DFT results

Compound	Case	Theory	Remark	Thermodynamic threshold energy at 0 K [eV]
dissociative electron ionisation of an isolated TiOCl2 molecule giving neutral TiOCl, Cl⁺ and 2 outgoing electrons	-	CCSD(T)//ωB97X-D3(BJ)	not checked against measurements; some of this molecule's thresholds have a large triples correction	17.67
gas-phase dissociative electron attachment e⁻ + GeCpMe3 → GeCpMe2⁻ (rearranged) + CH3	-	B2GP-PLYP-D3(BJ)//ωB97X-D3(BJ)	not checked against measurements	1.64
gas-phase dissociative ionization e⁻ + ZnEt(SMe) → ZnEt⁺ + SMe + 2 e⁻	-	PBE0-D3(BJ)//ωB97X-D3(BJ)	not checked against measurements	10.23
the gas-phase ion-pair formation e⁻ + NiHI → NiI⁺ + H⁻ + e⁻	-	CCSD(T)//ωB97X-D3(BJ)	not checked against measurements; a ground state's spin is unsure	10.09
polar dissociation of an isolated LaOBr molecule to LaBr⁺ and O⁻ by electron impact	-	B2GP-PLYP-D3(BJ)//ωB97X-D3(BJ)	not checked against measurements	11.93
the gas-phase dissociative electron attachment e⁻ + OAc → CH3CO + O⁻	parent molecule: the neutral radical of the acetato ligand	B2GP-PLYP-D3(BJ)//ωB97X-D3(BJ)	not checked against measurements	2.94
OH⁻ formation from B2(OH)4 by gas-phase DEA with loss of neutral HOBB(OH)2	parent molecule: tetrahydroxydiboron	r2SCAN-D4//ωB97X-D3(BJ)	not checked against measurements	4.45
gas-phase DEA channel IrCl2(OH) + e⁻ → IrCl2⁻ + OH	-	B2GP-PLYP-D3(BJ)//ωB97X-D3(BJ)	not checked against measurements; a ground state's spin is unsure	-0.37
OH⁻ formation from SO(OH) by gas-phase DEA with loss of neutral SO	-	B2GP-PLYP-D3(BJ)//ωB97X-D3(BJ)	not checked against measurements	1.04
the gas-phase dissociative electron attachment e⁻ + Te(OH)(OiPr) → Te(OiPr)⁻ + OH	-	PBE0-D3(BJ)//ωB97X-D3(BJ)	not checked against measurements	0.94
dissociative electron ionisation of an isolated CFCl3 molecule giving neutral CCl3, F⁺ and 2 outgoing electrons	-	ωB97M-V//ωB97X-D3(BJ)	-	21.97
gas-phase dissociative ionization e⁻ + SiH(NHtBu)2 → Si(NHtBu)2⁺ + H + 2 e⁻	-	r2SCAN-D4//ωB97X-D3(BJ)	not checked against measurements	8.99
dissociative electron ionisation of an isolated PFBr2 molecule into PBr2⁺, atomic fluorine and 2 outgoing electrons	-	B2GP-PLYP-D3(BJ)//ωB97X-D3(BJ)	not checked against measurements	13.19
dissociative electron ionisation of an isolated TiI2 molecule giving neutral TiI, I⁺ and 2 outgoing electrons	-	B2GP-PLYP-D3(BJ)//ωB97X-D3(BJ)	not checked against measurements; includes a large, rough spin-orbit shift	13.98
gas-phase ion-pair formation e⁻ + SiHMeCl → SiHMe⁺ + Cl⁻ + e⁻	-	PBE0-D3(BJ)//ωB97X-D3(BJ)	not checked against measurements	8.58
dissociative electron ionisation of an isolated PCl2 molecule giving neutral PCl, Cl⁺ and 2 outgoing electrons	-	CCSD(T)//ωB97X-D3(BJ)	not checked against measurements	16.13
the gas-phase dissociative ionization e⁻ + SiMe2Br → SiMe2⁺ + Br + 2 e⁻	-	B2GP-PLYP-D3(BJ)//ωB97X-D3(BJ)	not checked against measurements	10.78
dissociative electron ionisation of an isolated ZnH(NH2) molecule into Zn(NH2)⁺, atomic hydrogen and 2 outgoing electrons	-	r2SCAN-D4//ωB97X-D3(BJ)	not checked against measurements	11.54
gas-phase ion-pair formation e⁻ + SiMe3(iPr) → SiMe2(iPr)⁺ + CH3⁻ + e⁻	-	PBE0-D3(BJ)//ωB97X-D3(BJ)	not checked against measurements	9.98
gas-phase dissociative ionization e⁻ + Si(iPr)F3 → SiF3⁺ + iPr + 2 e⁻	-	CCSD(T)//ωB97X-D3(BJ)	not checked against measurements	13.12
dissociative electron ionisation of an isolated CH2BrI molecule into CH2Br⁺, atomic iodine and 2 outgoing electrons	-	CCSD(T)//ωB97X-D3(BJ)	-	10.66
polar dissociation of an isolated InCl3 molecule to InCl2⁺ and Cl⁻ by electron impact	-	ωB97M-V//ωB97X-D3(BJ)	not checked against measurements	8.20
gas-phase dissociative electron attachment e⁻ + PtMe2 → PtMe + CH3⁻	-	r2SCAN-D4//ωB97X-D3(BJ)	not checked against measurements; includes a large, rough spin-orbit shift	2.94
the gas-phase dissociative electron attachment e⁻ + CClI3 → CClI2 + I⁻	-	r2SCAN-D4//ωB97X-D3(BJ)	not checked against measurements	-1.65